OH-terminated α-quartz SiO$_2$(0001) with 9.7 OH nm⁻² as geminal silanols, surface O atom (bonded to H and Si, and to Al of the adsorbate; donating an H bond to O; 0.1 Å below the adsorbate-free surface's top heavy atom) beside intact adsorbed AlMe3, coverage 0.70 per nm²; r²SCAN on r²SCAN+rVV10 geometries; ground-state Bader charge of O: -1.57 e; net Bader charge of the core-ionized oxygen atom, core-hole charge included: -0.93 e